Simulation summary

gas-phase reaction Zr(OMe)4 + H2O → Zr(OH)(OMe)3 + MeOH; transition-state theory on PBE0-D3(BJ) (remark: not checked against measurements; the saddle lies below the separated products; the reactants first form a complex; the barrier from the reactants' complex may be much higher); log10 of the pseudo-first-order rate coefficient (s⁻¹) at 200 °C under 100 Pa of the co-reactant 3.9; log10 of the pseudo-first-order rate coefficient (s⁻¹) at 300 °C under 100 Pa of the co-reactant 3.8; log10 of the pseudo-first-order rate coefficient (s⁻¹) at 400 °C under 100 Pa of the co-reactant 3.8
the gas-phase reaction WCl6 + H2 → WHCl5 + HCl; transition-state theory on ωB97M(2)//PBE0-D3(BJ) (remark: not checked against measurements); log10 of the pseudo-first-order rate coefficient (s⁻¹) at 200 °C under 100 Pa of the co-reactant -9.2; log10 of the pseudo-first-order rate coefficient (s⁻¹) at 300 °C under 100 Pa of the co-reactant -6.8; log10 of the pseudo-first-order rate coefficient (s⁻¹) at 400 °C under 100 Pa of the co-reactant -5.1
gas-phase reaction MoCpEt(CO)3 + NH3 → MoEt(NH2)(CO)3 + CpH; transition-state theory on PBE0-D3(BJ) (remark: not checked against measurements; the saddle lies below the separated products; the barrier from the reactants' complex may be much higher); log10 of the pseudo-first-order rate coefficient (s⁻¹) at 200 °C under 100 Pa of the co-reactant -17.1; log10 of the pseudo-first-order rate coefficient (s⁻¹) at 300 °C under 100 Pa of the co-reactant -13.7; log10 of the pseudo-first-order rate coefficient (s⁻¹) at 400 °C under 100 Pa of the co-reactant -11.2
gas-phase reaction SiH(NMe2)3 + NH3 → SiH(NH2)(NMe2)2 + HNMe2; transition-state theory on CCSD(T)//PBE0-D3(BJ) (remark: not checked against measurements; the barrier from the reactants' complex may be much higher); log10 of the pseudo-first-order rate coefficient (s⁻¹) at 200 °C under 100 Pa of the co-reactant -11.0; log10 of the pseudo-first-order rate coefficient (s⁻¹) at 300 °C under 100 Pa of the co-reactant -8.8; log10 of the pseudo-first-order rate coefficient (s⁻¹) at 400 °C under 100 Pa of the co-reactant -7.3